Simulation summary

Q: What does PBEsol+DMFT give for the (100) surface of LaNiGe3 (I4mm) (4.4 Å film)?
A: The calculated E_g is 0.00 eV.

Task: estimate the HSE result for a slab model of the (100) surface of GaAu4Hf (thickness ≈ 7 Å, indexed as {110} in the underlying tetragonal cell, Ni substituted for the outermost Au).
Answer: calculated E_g 0.00 eV

Q: What does HISS give for tetragonal Sn6Ru4Gd (I-42m, No. 121)?
A: The calculated E_g is 0.00 eV.

Q: What does HSE give for a slab model of the (110) surface of AlCuPt (~8 Å thick)?
A: The calculated E_g is 0.00 eV.

Q: What does HSE give for the (110) surface of Zr3RhN (Cmcm) (9.4 Å film)?
A: The calculated E_g is 0.00 eV.

Task: estimate the GGA-PBEsol result for the (10-10) surface of trigonal IrLa2 (P-3m1, No. 164) (14.6 Å thick film).
Answer: calculated E_g 0.00 eV

Q: What does HSEsol give for Nb2Mo3Se10 (Cm)?
A: The calculated E_g is 0.00 eV.

Q: What does r²SCAN+rVV10 give for orthorhombic GeSi3 (Cmme, No. 67)?
A: The calculated E_g is 0.32 eV.

Q: What does HSEsol give for orthorhombic Si3Ge2C (Cmc21, No. 36)?
A: The calculated E_g is 1.41 eV.

Task: estimate the HSE result for TiIr2In (P4/mmm).
Answer: calculated E_g 0.00 eV

Q: What does HISS give for the (0001) surface of Nb3W (R-3m) (3.7 Å film)?
A: The calculated E_g is 0.00 eV.

Task: estimate the r²SCAN result for the (010) surface of Ti3C (Immm) (12.5 Å film).
Answer: calculated E_g 0.00 eV